Computed values

Ta(NtBu)(NEt2)3 adsorbed on bare cubic TaN(100), distorted, coverage 0.43 per nm², intact | vdW-DF2 (remark: the thin slab distorts; the surface is metastable, as it has a lower form) | shortest interfacial Ta-N bond, adsorbate Ta to substrate N 1.94 Å